{"formula": "C19H25NO8", "sg": "P1", "xc": "r2SCAN+rVV10", "band gap pressure coefficient [meV/GPa]": -89.4, "theoretical bandgap volume deformation potential αV [eV]": 0.96, "theoretical volume deformation potential of the minimum direct band gap [eV]": 0.90, "bulk modulus under hydrostatic loading [GPa]": 10.7}